Crystal	Case	Method	Remark	Result
aqueous F⁻-assisted H₂O₂ oxidation of the Si-H bond of SiH(GeH₃)₂-H, a cluster model for SiGe	+3 explicit H2O, [preassociated etchant] = 1 M, stepwise oxidation	ωB97M-V/SMD//B3LYP-D4	this method missed its lab check	Gibbs free energy barrier at 25 °C (largest rise from the reactants or any preceding minimum) 132.0 kJ mol⁻¹; lg(k/s⁻¹) per bond from Eyring theory at 25 °C and c(preassociated etchant) = 1 mol/L -10.3
Ta-O scission by HOAc (aqueous, Ta₂O₅ modeled as the cluster TaO(OH)₂-OTaO(OH)₂)	3 additional explicit water molecules, 1 M etchant, pathway in which the metal first binds the incoming group	ωB97M-V/C-PCM//B3LYP-D4	this method missed its lab check; the metal has fewer neighbors than in many solids, so may react far more easily than its film; the metal may hold too few waters; ωB97M-V's barriers on metals are below measured ones; forms with a further bridge, which can be much lower, were left out	Gibbs free energy barrier at 25 °C (largest rise from the reactants or any preceding minimum) 68.9 kJ mol⁻¹; per-bond log10 TST rate (rate in s⁻¹) for 1 M etchant at T = 25 °C 0.7
Nb–N bond cleavage in NbO(OH)₂-NHNbO(OH)₂ (a cluster model of an oxidized niobium nitride surface) by OH⁻ in aqueous solution	3 extra explicit H2O, [etchant] = 1 M, hydrolysis pathway	LC-ωPBE-D3(BJ)/SMD//B3LYP-D4	this method missed its lab check; the metal has fewer neighbors than in many solids, so may react far more easily than its film; the metal may hold too few waters; ωB97M-V's barriers on metals are below measured ones; forms with a further bridge, which can be much lower, were left out	Gibbs free energy barrier at 25 °C (largest rise from the reactants or any preceding minimum) 26.8 kJ mol⁻¹; per-bond log10 TST rate (rate in s⁻¹) for 1 M etchant at T = 25 °C 8.1
the aqueous cleavage of the Ga-O bond of Ga(OH)2(H2O)-OZn(OH)(H2O)2 (a cluster model of an oxide of In, Ga, Zn or Sn, such as IGZO or ITO) by H3PO4	3 further explicit waters, etchant at 1 mol/L, direct path with no adduct	r²SCAN-D4/SMD//B3LYP-D4	this method missed its lab check; another path, with a much lower barrier, may be taken instead; the metal has fewer neighbors than in many solids, so may react far more easily than its film; the metal may hold too few waters; ωB97M-V's barriers on metals are below measured ones; forms with a further bridge, which can be much lower, were left out	Gibbs free energy barrier at 25 °C (largest rise from the reactants or any preceding minimum) 35.0 kJ mol⁻¹; per-bond log10 TST rate (rate in s⁻¹) for 1 M etchant at T = 25 °C 6.7